DFT results

Formula, Case, Method, Remark, Theoretical initial band gap of the slab (before the kick) [eV]
amorphous SiO2 with OSiMe3 and OH coverages of 2.1 and 2.1 nm⁻² respectively, "recoil ejection of H from the surface, kick along the outward normal to the H atom, which has 1 H-O bond to the surface and lies 3.80 Å below the highest atom, 1.45 nm² cell at 0 K", DFT (r2SCAN), a learned potential made the glass; on a coarse k-mesh that may miss the band edges, 5.70
reconstructed bare monoclinic HfO2(001) with O then replaced by 2 F at 11.4 per nm², "recoil ejection of HfF4 from the surface, kick along the outward normal to the group HfF4 as a whole with ligands that it shared with its neighbours, which has 2 Hf-O, 1 Hf-F and 4 F-Hf bonds to the surface and whose Hf lies 1.22 Å below the highest atom, 1.06 nm² cell at 0 K", DFT (r2SCAN), on a coarse k-mesh that may miss the band edges, 4.33